Calculated properties

With r2SCAN+rVV10, we obtain for polar orthorhombic (Pca21) HfO2 with Y on 6.25% of the cation sites and compensating vacancies on 1.56% of the O sites (clamped to the polar phase's (111) plane at +1% biaxial strain, in its own lowest orientation, one quasi-random Hf30Y2O63 cell) an effective coordination number around Y of 6.4, an average bond length of Y of 2.263 angstrom, an effective coordination number around Hf of 6.6, an average bond length of Hf of 2.135 angstrom, an effective coordination number around O of 3.4 and an average bond length of O of 2.139 angstrom.